Q: What does GGA-PBE give for TiMo6 in No. 12 (remark: doubtful: it includes the strain energy of another functional's geometry)?
A: The ΔHf is -0.07 eV per atom.

Q: What does GGA-PBEsol give for the (110) surface of Cs2GeF6 in Fm-3m (13.0 Å film)?
A: The surface formation energy is 0.18 J m⁻².